DFT results

hexagonal MnWP₂ (P6₃/mmc, no. 194) was studied in DFT (r2SCAN) (remark: doubtful), where its electron spin polarization in an energy window around E_F equals -34.91 %, its G_Hill equals 119.2 GPa, its Hill Young's modulus E_H equals 285.1 GPa, its second-order elastic constant C11 equals 264.6 GPa, its second-order elastic constant C12 equals 61.67 GPa and its second-order elastic constant C13 equals 118.2 GPa.

rhombohedral KGaC₂O₆ (R-3, no. 148) was studied in DFT (r2SCAN), where its E_f equals -1.80 eV atom⁻¹.

Within DFT (LDA), LaNiAs2 (P4/nmm) is found to have a density of states within about 0.2 eV of the Fermi energy of 0.735 states/eV per atom.

rhombohedral Ti₈SiC₃ (R-3m, no. 166) was studied in DFT-PBEsol, where its density of states within about 0.4 eV of the Fermi energy equals 0.703 states/eV per atom.